First-principles data

fluorinated (-111) facet of m-HfO2 carrying 18.3 F per square nanometre, ligand transfer F* + SiHCl(CH3)2 → Cl* + SiHF(CH3)2, which hands Cl to a top Hf atom (originally bonded to 5 F and 3 O), 1.31 nm² surface cell / RPBE//r²SCAN+rVV10 (remark: r2SCAN+rVV10 missed its lab check on barriers; a lower path may exist; the starting site has a lower form; the surface is metastable, as it has a lower form) / ΔE‡ relative to the adsorbed state: 1.81 eV / transition-state energy relative to the separated reactants: 2.18 eV / reverse barrier from the adsorbed products: 0.18 eV
gaseous Si(SiCl3)Cl, name: chloro(trichlorosilyl)silicon / PBE0-D3(BJ)//ωB97X-D3(BJ) (remark: not checked against measurements) / vertical electron affinity: 2.05 eV / adiabatic electron affinity (EA_a): 2.44 eV / anion vertical detachment energy: 2.73 eV
a-InGaZnO (In:Ga:Zn = 10:1:1), O atom (neighbours In at 2.17 Å (which has 6 O), In at 2.23 Å (6 O), In at 2.23 Å (6 O), In at 2.28 Å (5 O)), defect-free quenched configuration #1, spectral broadening 1 eV, measured ZnO peak used as the energy calibration standard / r²SCAN with a full core hole (remark: not checked against measurements; a learned potential made the glass) / peak absorption cross section at the oxygen K edge (1st peak out of 2): 1.15 Mb / O K-edge XAS peak cross-section (peak 2 of 2): 0.97 Mb
the reaction Ti(N(CH3)2)Cl* → Ti(N(CH3)2)* + Cl* on Si-terminated C49-TiSi2(021) (axes a < c < b) / r²SCAN+rVV10//rev-vdW-DF2 (remark: the same calculation in rev-vdW-DF2 missed its lab check) / activation barrier relative to the adsorbed reactant: 0.78 eV
amorphous HfO2 film on amorphous In2O3, In atom (bonded to 5 O at 2.05 to 2.26 Å; 2.8 Å from the defect's centre; 2.4 Å into the amorphous In2O3 from the interface) at an O vacancy with added NH (charge +4; 1.3 Å into the amorphous In2O3 from the interface) in a stack / HSE06 ΔSCF (remark: atoms' shifts narrowly missed their lab check; one small model of the interface; includes a wider rearrangement of the stack; atoms move off their sites; the passivant doesn't stay bonded at the defect) / In 3d binding energy shift with respect to the same atom without the defect: 0.73 eV
gaseous Si(iBu)Cl2, name: dichloro(isobutyl)silicon / ωB97M-V without VV10//ωB97X-D3(BJ) (remark: not checked against measurements) / electronic contribution to the mean static polarizability: 16.0 Å^3
aqueous [RuF(OH)4(H2O)]⁻ ion, S = 1 state in an octahedral environment / ωB97M-V/SMD//B3LYP-D4 with no outer waters / intrinsic atomic orbital partial charge on ruthenium: 1.70 e / net charge on the F ligand from IAO population analysis: -0.68 e / average intrinsic atomic orbital (IAO) charge per OH ligand: -0.54 e / total IAO partial charge of the H₂O ligand: 0.16 e / partial charge on the most positive H atom from intrinsic atomic orbital analysis: 0.438 e / atomic spin population of ruthenium: 1.64
Nb4B3C2 [Cmcm, no. 63], r²SCAN meta-GGA geometry, axes labelled b, a, c from longest to shortest / LAK + Boltzmann transport with a constant mean free path (remark: the same calculation in r2SCAN missed its lab check; so anisotropic that a polycrystal's value can lie far from the mean) / apparent carrier conc. n_Hall at 295 K (from magnitude of avg. R_H): 1.17 ×10²² cm⁻³ / Hall mobility at 295 K normalized to a 1 nm mean free path: 2.54 cm²/Vs
formation of the InF(OH)⁺/OH⁻ ion pair in electron collisions with free InF(OH)2 molecules / ωB97M-V//ωB97X-D3(BJ) (remark: not checked against measurements) / thermochemical onset at 0 K: 10.08 eV
gaseous c-C4H7F, name: fluorocyclobutane / ωB97X-D3(BJ) / Hirshfeld charge of the fluorine atom: -0.12 e / Hirshfeld charge of the CH group: 0.08 e / minimum Hirshfeld charge on a single CH2 group: 0.01 e / Hirshfeld charge of the most positive CH2 group: 0.02 e
Ru [P63/mmc, no. 194], tensile loading in the [0001] direction, uniaxial stress state / r2SCAN (remark: past the first instability in r2SCAN) / E_strain at tensile strain ε = 22.5%: 712.6 meV per atom
a single W adatom at a close-packed step of Cu(100) / r²SCAN+rVV10 (remark: this method missed its lab check on metal adatoms; functionals disagree on its spin; one such structure, met by chance) / free-atom-referenced adsorption energy once the atom has entered or restructured the surface: -5.026 eV
polar orthorhombic (Pca21) HfO2 with La on 6.25% of the cation sites and compensating vacancies on 1.56% of the O sites, with the dopants filling adjacent cation planes in turn, normal to the polar phase's c axis, stress-free, Hf30La2O63 cell, uniform polarization reversal with the polar and spacer layers swapping roles / r²SCAN+rVV10 (remark: not checked against measurements) / activation barrier for ferroelectric switching: 84.3 meV per formula unit / total energy change on polarization reversal with the dopant configuration frozen: 14.3 meV per formula unit / ferroelectric polarization P_s along c, half of the total reversal 2P_s: 49.4 μC/cm2
elementary step H2* + Br* ⟶ HBr* + H* on Br-precovered Mo(110) at 3.6 Br per nm², surface cell area 1.12 nm² / rev-vdW-DF2 (remark: not checked against measurements) / surface reaction energy ΔE, each adsorbate in its own cell: 1.35 eV
gas-phase ion-pair formation e⁻ + SnMeF2 → SnF2⁻ + CH3⁺ + e⁻ / B2GP-PLYP-D3(BJ)//ωB97X-D3(BJ) (remark: not checked against measurements) / thermochemical onset at 0 K: 9.40 eV
Si on Mo's site in a stack of amorphous Al2O3 between Mo(110) electrodes, in the electrode's outer plane at interface 1, at a site bonded to 3 Al + 10 Mo, 8.9×10¹³ per cm² / LAK (remark: one site in one model; unstable Bader basins) / Bader effective charge of the Si atom (negative = electrons gained): -1.04 e
hydroxylated β-Ga2O3(010) surface with 5.8 terminal and 5.8 bridging OH groups per nm², surface O atom (bonded to 2 Ga, and to Hf of the adsorbate; 1.6 Å below the adsorbate-free surface's top heavy atom) beside the adsorbed product of the step O-H* + Hf(NEtMe)4 → O-Hf(NEtMe)3* + HNEtMe, areal coverage of 0.73 per square nanometer / r²SCAN on r²SCAN+rVV10 geometries (remark: the product may have lower forms) / Bader atomic charge q(O) in the electronic ground state: -1.30 e / final-state partial charge on O from Bader analysis, including the charge of the core hole: -0.78 e
low-density amorphous structure of InGaZnO4 at 5.53 grams per cubic centimetre, Ga atom (bonded to 4 O at 1.80 to 1.93 Å), quenched structure 7, no defects / r2SCAN (remark: such values missed their lab check; a learned potential made the glass) / NQCC C_Q for Ga-71: 16.9 MHz / quadrupolar asymmetry parameter η_Q: 0.66
an extra Ga atom in hydrogenated amorphous silicon carbide (SiC:H) with 42% H, charge +1, mean over cells' lowest sites / r2SCAN (remark: the glass is a bond-switching model) / total spin magnetic moment: 0 μB
gas-phase dissociation GaMe(SMe)⁺ → GaMe + SMe⁺ / ωB97M-V//ωB97X-D3(BJ) (remark: not checked against measurements) / reaction energy for dissociation at 0 K: 4.57 eV
gaseous CdO, name: cadmium monoxide / PBE0-D3(BJ)//ωB97X-D3(BJ) (remark: not checked against measurements; not a one-electron transition, so may not be a spectrum's first strong band; the neutral has a lower form) / vertical electron affinity: 2.00 eV
a shorted capacitor of tetragonal (P4mm) KNbO3 (001) between NbO2-ended SrNbO3(001) electrodes, 17 cation planes thick, ending in KO, cubic perovskite SrNbO3 strained to fit the film, abrupt single-domain model, polarity named as it started, planes counted from the interface that the polarization points away from / r²SCAN+rVV10 (remark: not checked against measurements; the film lost most of its polarization as it relaxed) / layer-resolved density of states at E_F for cation layer 13: 0.0087 per eV per cation / layer-resolved density of states at E_F for cation layer 14: 0.54 per eV per cation / layer-resolved density of states at E_F for cation layer 15: 0.0066 per eV per cation / layer-resolved density of states at E_F for cation layer 16: 0.51 per eV per cation / layer-resolved density of states at E_F for cation layer 17: 0.0037 per eV per cation
perovskite (BaTiO3)_8 cell with Ga occupying 1 and Nb occupying 1 of the Ti positions, most stable configuration found, fully relaxed, monoclinic Cm, pseudocubic a ≤ b ≤ c / PBEsol on r²SCAN+rVV10 geometries (remark: this method missed its lab check) / electronic dielectric constant along a: 5.87 / high-frequency dielectric constant along b: 5.87 / ε^∞_cc: 5.71
Si-I, substitutional Se, charge +1, spin 1/2, about Td symmetry, nucleus: Si with 4 Si at 2.36 Å, 5.83 Å from the atom with the most spin, mean of 12 alike / DD-PBE0 on HSE06 geometries (remark: the isotropic part lacks core polarization) / A_iso(²⁹Si): -13.0 MHz / anisotropic ²⁹Si hyperfine constant b (A∥ = a + 2b): -0.40 MHz